Simulation summary

## Cd2Be2STe3 [P3m1]
GGA-PBEsol results
volume per atom: 26 Å³ per atom